Computed values

* Na4NpS5 in I4/m: r2SCAN average volume per atom 22.2 Å^3/atom
* Ti3Fe5 in P4/mmm: r2SCAN average volume per atom 13.2 Å^3/atom
* FeIr$_5$ in Amm2: r2SCAN average volume per atom 13.9 Å^3/atom
* C$_9$H$_{10}$HoN$_3$O$_9$ in P-1: r2SCAN+rVV10 average volume per atom 9.7 Å^3/atom
* Cs3Rb3ZnF8 in R-3m: r2SCAN average volume per atom 23.9 Å^3/atom
* thiospinel Co$_2$FeS$_4$: r2SCAN average volume per atom 15.4 Å^3/atom
* PdIn$_4$ in P4/mmm: r2SCAN average volume per atom 24.7 Å^3/atom
* Rb$_2$Ag$_3$Cl$_8$ in P4/mmm: r2SCAN+rVV10 average volume per atom 25.8 Å^3/atom